Simulation summary

Crystal; Space group; Case; Theory; Result
triclinic SrMgZr7O16 (strontium magnesium zirconium oxide); P1, no. 1; -; DFT-LDA; cell volume per atom 12.1 Å3/atom
hexagonal Cs6MgO4 (cesium magnesium oxide); P6_3mc, no. 186; -; r²SCAN+rVV10; cell volume per atom 24.9 Å3/atom
tetragonal MgAs2 (magnesium arsenide); I4_122, no. 98; Fe(As); the study of a defect (r²SCAN, along one configuration coordinate); "FWHM of the defect emission band at room temperature 0.33 eV; defect electron-phonon coupling strength (Huang-Rhys S) 19.1"
tetragonal intermetallic Pd12InBi3; P4/mmm, no. 123; (112) face; r²SCAN; surface energy σ 1.12 J/m2